Calculated properties

[r2SCAN meta-GGA] GaNi₂Y(101̄0) (P6₃/mmc), 10.6 Å film: surface energy = 2.00 J/m^2
[HSEsol] ordered Cd₀.₇₅Hg₀.₂₅S₀.₇₅Se₀.₂₅(010) (Cm), 4.2 Å film (remark: doubtful: it includes the strain energy of another functional's geometry): surface energy = 0.29 J/m^2
[r2SCAN meta-GGA] Y2Zr2O7 (C2/m), (010) surface, 4.7 Å film: surface energy = 1.37 J/m^2
[DFT (PBEsol)] Co₃O₆Rb(010) (C2/m), 16.8 Å film: surface energy = 1.18 J/m^2
[r2SCAN meta-GGA] NbNi₃(0001) (P6₃/mmc), 8.5 Å film: surface energy = 2.30 J/m^2
[PET-OMAD-S (machine-learned potential)] Rh₂ScSi₂(100) (I4/mmm), 5.9 Å film: surface energy = 2.14 J/m^2
[HSE06 hybrid DFT] Au₆Hf₂Ru(001) (C2/m), 12.4 Å film (remark: doubtful: it includes the strain energy of another functional's geometry): surface energy = 1.46 J/m^2
[HSE06 hybrid DFT] Hf₂N₂Ti(001) (C2/m), 11.3 Å film (remark: doubtful: it includes the strain energy of another functional's geometry): surface energy = 2.47 J/m^2